Calculated properties

[MACE-MPA-0 (machine-learned potential)] PdRhRu12 (P2/m): aggregate shear-wave velocity V_S = 3.945 km s⁻¹, Debye temperature derived from elastic moduli = 539.1 K